DFT results

| formula | space group | method | net magnetic moment μ [μB per atom] |
|---|---|---|---|
| Ba4Hf3TiO12 | Amm2 | DFT-HSE06 | 0.00 |
| NaSrB12 | #225 | DFT-r2SCAN | 0.00 |
| Zn3In2Te6 | #146 | DFT-r2SCAN | 0.00 |
| AuCu3-type YTl3 | #221 | DFT-r2SCAN | 0.00 |
| Tl2PbZrS4 | #15 | DFT-r2SCAN | 0.00 |
| SrCdB2O5 | #15 | r²SCANh | 0.00 |
| Y2Ni3Sn5 | #36 | DFT-r2SCAN | 0.00 |
| NaInNb(PO4)3 | #148 | DFT-r2SCAN | 0.00 |